Simulation summary

[r²SCAN] monoclinic Ag₃Ga₃Al₂ (space group C2/m, no. 12): plasma frequency ωp = 6.47 eV, rms Fermi velocity ⟨v_F²⟩^(1/2) = 10.3 ×10⁵ m/s, ρ0λ product = 12.6 ×10⁻¹⁶ Ω m², lowest Drude plasma frequency = 5.42 eV, maximum plasma frequency = 7.06 eV, electrical resistivity times electron mean free path (ρ·λ) for transport along the best axis = 10.6 ×10⁻¹⁶ Ω m²
[r²SCAN] MgTaTeO6 (space group P-31c): plasma frequency ωp = 0.33 eV, rms Fermi velocity ⟨v_F²⟩^(1/2) = 1.10 ×10⁵ m/s, ρ0λ product = 585 ×10⁻¹⁶ Ω m², lowest Drude plasma frequency = 0.10 eV, maximum plasma frequency = 0.40 eV, electrical resistivity times electron mean free path (ρ·λ) for transport along the best axis = 405 ×10⁻¹⁶ Ω m²
[r2SCAN+rVV10] orthorhombic Y₃MgC₃ (space group Pmma, no. 51): plasma frequency ωp = 2.51 eV, rms Fermi velocity ⟨v_F²⟩^(1/2) = 3.97 ×10⁵ m/s, ρ0λ product = 32.8 ×10⁻¹⁶ Ω m², lowest Drude plasma frequency = 1.85 eV, maximum plasma frequency = 3.20 eV, electrical resistivity times electron mean free path (ρ·λ) for transport along the best axis = 20.6 ×10⁻¹⁶ Ω m²